formula & space group & functional & result \\
\hline
RbPaNb2O8 & P-3m1 & r2SCAN shifted to the HSE06 gap & ordinary-ray index of refraction at a wavelength of 589 nm 1.78; index of refraction for c-polarized light (589 nm) 1.86 \\
Mg1 Pt2 Sc1 & No. 123 & DFT (r2SCAN) & shortest Mg–Pt distance 2.78 angstrom; shortest Sc–Pt distance 2.81 angstrom \\
Ac4 Al3 Ni1 O12 & No. 139 & r2SCAN+U & m$_{e}$* in the ab plane 4.4 m_0 \\
Ge2 Ni6 Si1 & No. 189 & DFT (r2SCAN) & mean interband ε″ (800–2500 nm) 28 \\
Sc8Co2Ru & C2/m & DFT (r2SCAN) & abs(C$_{Q}$) for Ru 61.3 MHz; frequency of the uppermost Ru NQR line 17.1 MHz \\
F7 In2 Rb1 Zn2 & No. 155 & DFT (r2SCAN) & cell volume per atom 19.7 Å³/atom \\
O5 S1 Sn1 & No. 15 & DFT (r2SCAN) & elastic stiffness constant C$_{46}$ -0.9 GPa \\
Cu1 S3 Sn1 Y1 & No. 40 & DFT (r2SCAN) & enthalpy of formation -1.21 eV per atom \\
TmPdAl & Pnma & DFT (r2SCAN) & elastic stiffness constant C$_{11}$ 151 GPa; elastic stiffness constant C$_{12}$ 77.1 GPa; elastic stiffness constant C$_{13}$ 86.7 GPa; elastic stiffness constant C$_{22}$ 174 GPa; elastic stiffness constant C$_{23}$ 91.8 GPa; elastic stiffness constant C$_{33}$ 156 GPa \\
Au2 Bi1 Sr5 & No. 140 & DFT (r2SCAN) & mean Bader atomic volume of strontium 25.3 Å^3; mean Bader atomic volume of gold 44.5 Å^3; mean Bader atomic volume of bismuth 65.4 Å^3 \\
Bi3 Pt1 Sn1 & No. 12 & r2SCAN+rVV10 & spectral width of the hyperbolic regime 0.00 eV; mean interband ε″ (800–2500 nm) 49 \\
ScPd7Ge2 & I4/mmm & DFT (r2SCAN) & mean Bader atomic volume of scandium 10.0 Å^3; mean Bader atomic volume of palladium 17.9 Å^3; mean Bader atomic volume of germanium 12.9 Å^3 \\
H1 Li6 O5 P1 & No. 216 & DFT (r2SCAN) & shortest P–O distance 1.54 angstrom; shortest Li–O distance 1.91 angstrom; shortest Li–H distance 2.89 angstrom \\
CsRbSn2Bi2 & P3m1 & hybrid DFT (HSE06) & calculated smallest valence-to-conduction band separation at the same k-point 0.30 eV; calculated band gap in the presence of spin-orbit coupling 0.14 eV; calculated smallest direct gap including spin–orbit coupling (SOC) 0.20 eV \\
Co1 Ir2 Ta1 & No. 123 & DFT (r2SCAN) & optical absorption per unit volume of a small spherical particle in water between 400 and 700 nm 6.5 μm²/μm³; optical absorption per unit volume of a small spherical particle in water between 700 and 1350 nm 4.1 μm²/μm³ \\
C12H13BN8 & P21 & r2SCAN+rVV10 & shortest H–N distance 1.07 angstrom; shortest C–H distance 1.08 angstrom; shortest C–N distance 1.32 angstrom; shortest B–N distance 1.53 angstrom \\
Rh6 Sc1 W1 & No. 123 & DFT (r2SCAN) & real part ε$_{1}$ of the complex permittivity for 633 nm light -4.2; imaginary part of the dielectric constant at a wavelength of 633 nm 47 \\
Mn2Pd5Au5 & C2/m & DFT (r2SCAN) & bulk modulus B$_{0}$ 159 GPa \\
La1 Ru1 Sc2 & No. 123 & DFT (r2SCAN) & La 5d orbital occupancy per atom 2.6; centre of gravity of the occupied La 5d states with respect to the Fermi energy -1.00 eV; La 4f orbital occupancy per atom 0.1; centre of gravity of the occupied La 4f states with respect to the Fermi energy -0.63 eV; Sc 3d orbital occupancy per atom 1.7; centre of gravity of the occupied Sc 3d states with respect to the Fermi energy -1.68 eV \\
C$_{6}$H$_{16}$Cl$_{2}$N$_{2}$O$_{3}$ & No. 4 & r2SCAN+rVV10 & effective mass of electrons at an angle of 22° to the normal of the (100) plane 0.97 m_0; electron m* at 22° relative to the c axis 1.1 m_0; electron effective mass along b 1.2 m_0 \\
C$_{30}$H$_{34}$ & No. 2 & hybrid DFT (HSE06) & calculated smallest valence-to-conduction band separation at the same k-point 2.25 eV; calculated band gap in the presence of spin-orbit coupling 2.22 eV \\
Co2InGa & P4/mmm & DFT (r2SCAN) & enthalpy of formation 0.02 eV per atom \\
Br1 Ce1 O2 Sr1 & No. 36 & r2SCAN+U & electron effective mass 0.52 m_0 \\
Ge1 Lu1 Ru1 & No. 62 & DFT (r2SCAN) & optical absorption per unit volume of a small spherical particle in water between 400 and 700 nm 15 μm²/μm³; optical absorption per unit volume of a small spherical particle in water between 700 and 1350 nm 5.5 μm²/μm³ \\
Hf1 Si1 Ta2 & No. 63 & DFT (r2SCAN) & modulus of rigidity (G) 92.5 GPa; modulus of elasticity in tension 238 GPa; Poisson's ratio 0.28; density 13.2 g/cm^3; bulk modulus (K) 183 GPa; universal anisotropy index A^U 0.24 \\
Cl8 Cs1 Mn1 Pb2 & No. 2 & r2SCAN+U+rVV10 & ⟨μ$_{spin}$(Mn)⟩ including induced moments 4 Bohr magnetons \\
La2Pd4Sb3As & P-4m2 & DFT (r2SCAN) & mean interband ε″ (800–2500 nm) 32 \\
CaRu2C2 & I4/mmm & DFT (r2SCAN) & bare conduction-electron plasma energy E$_{p}$ 3.54 eV; lowest bare plasma energy over all polarisations 2.26 eV; lowest volume plasmon energy E$_{p}$ 13.22 eV; solar absorptance α$_{s}$ (opaque) 57 %; light transmittance τ$_{v}$ of a 10 nm layer 36 %; spectral width of the hyperbolic regime 0.00 eV \\
NaSrBi & P-62m & r2SCAN shifted to the HSE06 gap with spin–orbit coupling & static refractive index n(0) 3.32; high-frequency dielectric constant 11.0; real refractive index (589 nm) 3.48; birefringence Δn at long wavelengths 0.039; optical birefringence at 589 nm 0.422; direct absorption edge (α = 1 μm⁻¹) 0.60 eV \\
S5 V3 & No. 2 & DFT (r2SCAN) & magnetic polarization J 0.41 T; spin polarization ratio at the Fermi level 100 % \\
Ag1 Au3 Ca3 & No. 44 & DFT (r2SCAN) & elastic stiffness constant C$_{11}$ 58.9 GPa; elastic stiffness constant C$_{12}$ 45.5 GPa; elastic stiffness constant C$_{13}$ 31.1 GPa; elastic stiffness constant C$_{22}$ 87.7 GPa; elastic stiffness constant C$_{23}$ 56.2 GPa; elastic stiffness constant C$_{33}$ 98.6 GPa \\
Ga3 La1 Mg5 & No. 63 & DFT (r2SCAN) & cell volume per atom 22.6 Å³/atom \\